[r²SCAN+rVV10] TlAgHfSe2S in P21/m: Se 4p orbital occupancy per atom = 4.6, band center ε_4p − E_VBM of occupied Se states = -2.74 eV, S 3p orbital occupancy per atom = 4.6, band center ε_3p − E_VBM of occupied S states = -3.39 eV
[DFT-r2SCAN] PdPt3Zn in P2_1/m: Pd 4d orbital occupancy per atom = 9.3, centroid of the occupied Pd 4d PDOS (EF = 0) = -2.78 eV, Pt 5d orbital occupancy per atom = 9.1, centroid of the occupied Pt 5d PDOS (EF = 0) = -3.12 eV, Zn 3d orbital occupancy per atom = 10, centroid of the occupied Zn 3d PDOS (EF = 0) = -7.18 eV
[r²SCAN+U] LTO La2CuO4: O 2p orbital occupancy per atom = 4.9, band center ε_2p − E_VBM of occupied O states = -2.44 eV
[DFT-r2SCAN] Nb11Ru in Immm: Nb 4d orbital occupancy per atom = 4.2, centroid of the occupied Nb 4d PDOS (EF = 0) = -1.76 eV, Ru 4d orbital occupancy per atom = 7.2, centroid of the occupied Ru 4d PDOS (EF = 0) = -2.67 eV
[r²SCAN+rVV10] KNaNpSe3 in P2_1/m: K 3p orbital occupancy per atom = 6.0, band center ε_3p − E_VBM of occupied K states = -13.18 eV, Np 6d orbital occupancy per atom = 2.3, Np 5f orbital occupancy per atom = 3.9, band center ε_5f − E_VBM of occupied Np states = -0.88 eV, Se 4p orbital occupancy per atom = 4.7
[r²SCAN+rVV10] BaAgBi2 in P4/nmm: Ba 5p orbital occupancy per atom = 6.0, centroid of the occupied Ba 5p PDOS (EF = 0) = -13.37 eV, Ag 4d orbital occupancy per atom = 9.8, centroid of the occupied Ag 4d PDOS (EF = 0) = -4.65 eV, Bi 6s orbital occupancy per atom = 1.9, centroid of the occupied Bi 6s PDOS (EF = 0) = -10.47 eV
[r²SCAN+rVV10] NiPdS4 in C2/c: Ni 3d orbital occupancy per atom = 8.7, centroid of the occupied Ni 3d PDOS (EF = 0) = -2.14 eV, Pd 4d orbital occupancy per atom = 8.9, centroid of the occupied Pd 4d PDOS (EF = 0) = -3.48 eV, S 3p orbital occupancy per atom = 4.3, centroid of the occupied S 3p PDOS (EF = 0) = -4.71 eV
[r²SCAN+U] NaCrW2O8 in P2/c: Cr 3d orbital occupancy per atom = 4.0, band center ε_3d − E_VBM of occupied Cr states = -2.11 eV, W 5d orbital occupancy per atom = 3.0, band center ε_5d − E_VBM of occupied W states = -4.73 eV, O 2p orbital occupancy per atom = 4.9, band center ε_2p − E_VBM of occupied O states = -3.18 eV